DFT results

According to DFT (LDA), Ge3Sb2S6 in No. 160 (remark: doubtful: it includes the strain energy of another functional's geometry) has a formation energy of -0.29 eV per atom.
According to MACE-MPA-0 (machine-learned potential), MgLaGe2 in No. 123 has a formation energy of -0.48 eV per atom.
According to revTPSS, VWRhPt in Pmmm has a formation energy of -0.36 eV per atom.
According to vdW-DF3-opt2, Na2HgSiTe4 in I-42m has a formation energy of -0.32 eV per atom.
At the DFT-PBEsol level, Ga3BP4 in No. 160 shows a formation energy of -0.23 eV per atom.
According to DFT (LDA), La2Rh in No. 166 (remark: doubtful: it relaxed to a cell whose proportions differ from the given one's by over 8%) has a formation energy of -0.49 eV per atom.
At the DFT-PBEsol level, Rb2Na2HfS4 in No. 21 shows a formation energy of -1.30 eV per atom.
According to PET-OMAD-S (machine-learned potential), ScAu5 in No. 123 has a formation energy of -0.40 eV per atom.
At the DFT-PBEsol level, zinc orthosilicate (Zn2SiO4) in No. 164 shows a formation energy of -1.96 eV per atom. As measured, Zn2SiO4 (trigonal, R-3) has a formation enthalpy of -1642 kJ/mol.
According to PET-OMat-S (machine-learned potential), Nb2RuCu in P4/mmm has a formation energy of -0.05 eV per atom.
According to rSCAN, MgBeSn2As4 in I-4 has a formation energy of -0.32 eV per atom.
According to DFT (LDA), Li2CdF6 in No. 225 has a formation energy of -1.89 eV per atom.
According to TM, SnGe2SiO8 in No. 71 has a formation energy of -2.00 eV per atom.
At the DFT-PBEsol level, SrReF6 in R-3 shows a formation energy of -2.76 eV per atom.
According to hybrid DFT (HSE06), LaAlOTe2 in No. 29 has a formation energy of -1.81 eV per atom.
At the SCAN+rVV10 level, AuCu4 in No. 87 (remark: doubtful: it includes the strain energy of another functional's geometry) shows a formation energy of -0.06 eV per atom.
According to r²SCAN-L, Co2Zn2Si in No. 164 has a formation energy of -0.13 eV per atom.
At the RPA@r²SCAN level, VIrSi in F-43m shows a formation energy of -0.59 eV per atom.
At the PBEsol+D3(BJ) level, In5NSb4 in I-4 shows a formation energy of 0.03 eV per atom.
At the BLYP level, LaRuGe in No. 129 shows a formation energy of -0.64 eV per atom.
At the DFT (r2SCAN) level, Zr3Ti3Ge2Si in No. 189 shows a formation energy of -0.86 eV per atom.
At the SevenNet-0 (machine-learned potential) level, SrLaAg2Sn2 in No. 164 shows a formation energy of -0.59 eV per atom.
According to SevenNet-0+D3(BJ) (machine-learned potential), Zn3SeTe2 in No. 9 has a formation energy of -0.48 eV per atom.
At the DFT (r2SCAN) level, CaRuCoSi2 in No. 119 shows a formation energy of -0.66 eV per atom.